Calculated properties

amorphous Y2O3, reaction Y-O + H2 → Y-H + H-O of one molecule with one Y-O bond, at one 2.29 Å bond picked for a low transition state, with the attacked Y bonded to 6 O, and the leaving O to 3 Y at angles of 104° and 151° to the bond | PBE0-D3(BJ) on r2SCAN+rVV10 geometries (remark: barely checked against measurements; a learned potential made the glass; probably about 0.2 eV too low, to judge by coupled cluster on molecules; the search is unsure in glasses with a metal; the attacked bond doesn't fully break) | TS energy (relative to the isolated molecule and bare glass): 0.17 eV
unsupported (010) nanosheet comprising 6 cationic layers of m-Hf₀.₅Zr₀.₅O₂ (P21/c), 27 Å² surface cell with 1 × (3 O replaced with 2 N) on top and the same number on the bottom, alternating planes of Hf and Zr | r2SCAN+rVV10 (remark: not checked against measurements) | vacuum-level difference ΔE_vac between the two sides (absolute value): 0.09 eV | IE shift vs. bare film (from bulk Ev, avg. of both faces): -1.97 eV
the reaction AlF2I* → AlFI* + F* on Al-terminated Ni2Al3(10-11) | r2SCAN+rVV10//rev-vdW-DF2 (remark: the same calculation in rev-vdW-DF2 missed its lab check) | reaction barrier measured from the adsorbed reactant: 0.76 eV | apparent activation barrier, referenced to the gas-phase reactant: -2.12 eV
In-Ga-Zn oxide (amorphous, 3:2:1 metal atomic ratio), In atom (bonded to 6 O; 2.85 Å from the defect) at an O vacancy (charge +2; the missing O was bonded to 1 In and 2 Ga; nearest metals In at 2.3 Å, Ga at 2.3 Å, Ga at 2.4 Å, In at 2.9 Å and In at 3.4 Å) | LAK on r2SCAN geometries (remark: such values missed their lab check, which had only other elements; a learned potential made the glass; includes a lasting rearrangement of the glass) | ¹¹⁵In nuclear quadrupole coupling constant (C_Q): -210 MHz
ordered Mg₀.₇₅Cd₀.₂₅Te [P-43m], point defect Sn_Mg, ordered phase of the alloy | r2SCAN+rVV10 with HSE06 band edges | highest stable charge state: 2 e | lowest stable charge state: 0.00 e
cluster of 5 indium atoms on an octahedrally coordinated (1T) SnS₂ monolayer, before reaction with the surface | r2SCAN+rVV10 (remark: this method missed its lab check) | heaped or upright minus flat-lying energy difference: -0.04 eV
gas-phase ion-pair formation e⁻ + V(OH)(OEt)3 → V(OH)(OEt)2⁺ + OEt⁻ + e⁻ | r2SCAN-D4//ωB97X-D3(BJ) (remark: not checked against measurements) | minimum energy thermochemically required for the reaction at 0 K: 8.50 eV
amorphous InGaO_x (In/Ga = 1/5), O atom (bonded to 2 Ga at 1.77 to 1.79 Å), pristine, quenched model 6 | HSE06 on r2SCAN geometries (remark: such values missed their lab check; a learned potential made the glass) | ¹⁷O quadrupole coupling C_Q (eQV_zz/h): -4.71 MHz
the reaction Ir(acac)(CO)2* → Ir(CH3C(O)CC(CH3)O)(CO)2* + H* on Ir(211) precovered with 5.5 H per nm², 1.82 nm² cell, acac: acetylacetonate | harmonic transition-state theory on rev-vdW-DF2 (remark: this method missed its lab check on clean surfaces' barriers; the barrier may be far too high, as the path may not begin at the reactant's lowest pose; may be too fast, as any rise to the separated fragments isn't counted) | log10 of the unblocked reaction probability per gas-surface encounter at 300 °C (no blocking by the layer): 0.0
N₂O adsorbed on hydroxylated monoclinic HfO₂(001) with 7.6 × 10¹⁴ bridging OH per cm², adsorbed as the whole molecule, 0.95 per square nanometre | r2SCAN+rVV10 | length of the shortest adsorbate-to-surface O-Hf bond: 2.59 Å | largest N-N bond length change upon adsorption: -0.007 Å | largest-magnitude change in N-O bond length on adsorption (signed): 0.007 Å
Al₃Ru₂ [I4/mmm], vacancy-mediated migration of germanium, Al-site substitutional–vacancy pair, vacancy also on the Al site | RPBE on r2SCAN geometries (remark: the same calculation in r2SCAN missed its lab check; an upper bound) | activation energy for diffusion with a frozen-in vacancy concentration: 0.73 eV
Ru₂Si [Pnma], free-standing (100) slab, 0.7 nm thick,, 16 atomic layers thick, Ru surface and Si subsurface layers on each side, 0.18 Å apart before relaxation | DFT (r2SCAN) (remark: magnetic here, unlike the bulk, perhaps spuriously) | separation of atomic planes 1 and 2 from the top after relaxation: 0.399 Å | separation of atomic planes 2 and 3 from the top after relaxation: 0.291 Å | separation of atomic planes 3 and 4 from the top after relaxation: 0.307 Å
diffusion of Ti along the (11-23)[1-100] symmetric tilt GB in hcp Ru | RPBE (remark: the same calculation in r2SCAN missed its lab check; may depend on the cell's width) | migration energy of the Ti interstitial or interstitialcy along [11-2-2]: 0.89 eV
tungsten on the hafnium site near the a-HfO₂/1L-WSe₂ interface, 5.9 Å deep in the a-HfO₂ layer measured from interface 1, bonded to 7 O | HISS (remark: one site in one model; one charge is only metastable; not converged with the cell's size; the same calculation in HSE06 missed its lab check) | defect level (0/-1) above the valence band edge of monolayer WSe₂: 2.26 eV
H-decorated V_Ga near the SiO₂/polar-face GaN interface, 3.3 Å inside GaN from interface 1, SiO₂/GaN on the (0001) Ga face | DFT (r2SCAN) (remark: one site in one model; one charge is only metastable; the defect moves or rebonds away from this site; a broken-symmetry spin state; the same calculation in HSE06 missed its lab check) | E(+2/+1) − EV, with EV of GaN: -0.80 eV
Ge impurity at the bcc-Mo Σ19(116)[1-10] STGB, area per solute atom of 0.61 nm² | DFT-PBEsol (remark: only its sign in r2SCAN was checked against measurements) | Rice-Wang embrittlement energy per solute atom, signed negative for embrittlers and positive for cohesion enhancers, solute at its lowest-energy site on either fracture surface: -0.83 eV